First-principles data

MnFe3In4O12 (manganese iron indium oxide) (space group P-6m2); r²SCAN+U; enthalpy of formation: -1.8 eV atom⁻¹
Al2SeO6 (space group P21212); DFT-HSE06; V/N: 9 Å³/atom
LaAg3SnO5 (lanthanum silver tin oxide) (space group C2/m); r²SCAN+rVV10; V/N: 16 Å³/atom
Se6SiZr2 (space group P2_1/m); r²SCAN+rVV10; V/N: 26 Å³/atom